First-principles data

Crystal & Symmetry & Case & Method & Remark & Result \\
\hline
a shorted capacitor of polar (Pca21) Hf0.5Zr0.5O2 (001) between Si-ended CoSi2(001) electrodes & - & 8 cation planes thick, ordered alloy, fluorite-type CoSi2 strained to fit the film, abrupt single-domain model, polarization counted from cubic fluorite, with 1/2 O removed and 1/2 N added for each outermost cation at its top interface, at the top electrode & LDA on r²SCAN+rVV10 geometries & the same calculation in r2SCAN+rVV10 missed its lab check; the electrode is strained by up to 5.1%; includes any change in the interface's bonding & change in the electron barrier on polarization switching (pointing away from the electrode minus toward it) -0.49 eV \\
antipolar orthorhombic (Pbca) Hf$_{0.5}$Zr$_{0.5}$O$_{2}$ doped with 12.5 cat.% La, charge-compensated by oxygen vacancies on 3.12% of the O sites & - & lattice-matched to the polar phase's (001) plane under +2% biaxial strain, own minimum-energy orientation, cation disorder from a single Hf$_{14}$Zr$_{14}$La$_{4}$O$_{62}$ SQS & DFT (PBEsol) & not checked against measurements & shortest edge of the pseudocubic cell 5.009 Å; middle edge of the pseudocubic cell 5.208 Å; longest edge of the pseudocubic cell 5.384 Å \\
fluorinated m-ZrO$_{2}$($\bar{1}$11) with 18.0 F/nm² & - & ligand transfer F* + In(CH3)3 → CH3* + InF(CH3)2, which hands CH3 to a top Zr atom (originally bonded to 5 F and 3 O), periodic surface cell, 1.33 nm² in area & rev-vdW-DF2//r²SCAN+rVV10 & r2SCAN+rVV10 missed its lab check on barriers; a lower path may exist; a more strongly bound state lies off this path; the starting site has a lower form; the surface is metastable, as it has a lower form & overall barrier (largest rise from any state to a later one, desorption included) 1.41 eV \\
NbSi2 & P6222 & Sb migration by the vacancy mechanism, on Si's site, paired with a vacancy of Si & r2SCAN meta-GGA & not checked against measurements & solute-vacancy binding energy (positive if they attract) 0.67 eV \\